Computed values

DFT (r2SCAN) gives orthorhombic HfMoFe in Imma, no. 74 an average Bader volume per Hf atom of 14.8 Å³, an average Bader volume per Mo atom of 19.0 Å³ and an average Bader volume per Fe atom of 14.8 Å³. r2SCAN+rVV10 gives Ag2PbHgCl6 in R3 a valence-band separation Ev1 − Ev2 of 0.00 eV. DFT (r2SCAN) predicts that Ti2O(AsO4)2·H2O in C2 has an effective mass of electrons of 8.30 m_e. r2SCAN+SOC gives C6H4N6O8Pb3 in C2/c a VB spin splitting of 0.00 meV, a spin-splitting parameter α of the valence band of 0.00 eV Å, a conduction-band spin splitting of 0.00 meV and a k-linear conduction-band spin-splitting coefficient of 0.00 eV Å. DFT (r2SCAN) predicts that orthorhombic CaZn₂Ga₃ in Immm, no. 71 has an absorptive part of the interband relative permittivity at 0.5 eV of 93, an absorptive part of the interband relative permittivity at 0.75 eV of 68, an absorptive part of the interband relative permittivity at 1 eV of 57, an absorptive part of the interband relative permittivity at 1.25 eV of 50, an absorptive part of the interband relative permittivity at 1.5 eV of 37 and an absorptive part of the interband relative permittivity at 2 eV of 26. DFT (r2SCAN) gives orthorhombic PdPtAu₄ in Amm2, no. 38 a color coordinate L* of 81, an a* of 1, a CIELAB b* (+ yellow, − blue) of 7 and a chroma in the CIE L*a*b* colour space of 7. hybrid DFT (HSE06) predicts that trigonal KRuIrO₆ in P312, no. 149 has a calculated band gap of 1.4 eV. DFT (r2SCAN) gives cubic BaSrHfZrO₆ in F-43m, no. 216 a B/G ratio of 1.62, a longitudinal wave velocity of 6.57 km/s, a transverse speed of sound of 3.82 km/s, a mean sound velocity vm of 4.24 km/s, a characteristic Debye temperature Θ of 518 K and a κ_min of 1.3 W/m·K. r2SCAN+rVV10 predicts that Ca3MgSe4 in P4/mmm has a dE_g/dP of -45.9 meV/GPa, a calculated band-gap deformation potential dE_g/d ln V of 2.57 eV, a calculated change in the smallest direct energy gap per unit volumetric strain of 2.57 eV and a bulk modulus −V(∂P/∂V) of 56.1 GPa. DFT (r2SCAN) predicts that tetragonal Sr₂PtAgN in P4/mmm, no. 123 has a N_4d(EF) of Sr in states/(eV·Sr atom) of 0.35, a N_5d(EF) of Pt in states/(eV·Pt atom) of 0.29, a N_4d(EF) of Ag in states/(eV·Ag atom) of 0.014 and a N_2p(EF) of N in states/(eV·N atom) of 0.26. DFT (r2SCAN) predicts that monoclinic ScZr₂ in C2/m, no. 12 has an electronic DOS at the Fermi energy of 0.87 per eV per atom. DFT (r2SCAN) gives rhombohedral PrAlH₆ in R-3m, no. 166 a conduction-band density-of-states effective mass of 0.39 m_e, an effective density of states at the conduction band edge at 300 K of 6e+18 cm^-3, an energy offset of the second conduction band from the first of 1.28 eV, a hole effective mass mh* of 0.80 m_e, a valence band DOS mass of 2.2 m_e and a hole effective density of states (Nv) at 300 K of 8.4e+19 cm^-3. DFT (r2SCAN) predicts that monoclinic Ba₂Ru₂P₂N in C2/m, no. 12 has a shear modulus μ of 45.6 GPa, a Young modulus of 116 GPa, a lateral contraction ratio ν of 0.27, a crystal density of 6.40 g/cm^3, a bulk modulus −V(∂P/∂V) of 82.6 GPa and a universal anisotropy of 0.52. r2SCAN+U gives SrFe4Am3O12 in Pm a μ0M of 0.84 T and a spin polarization of the density of states at the Fermi level of 100 %. DFT (r2SCAN) gives orthorhombic Mo₃B in Cmcm, no. 63 a mean net atomic charge of Mo from Bader analysis of 0.36 e and a mean net atomic charge of B from Bader analysis of -1.09 e. r2SCAN+rVV10 gives monoclinic PrSmNBr₃ in C2/m, no. 12 a formation enthalpy of -2.1 eV/atom.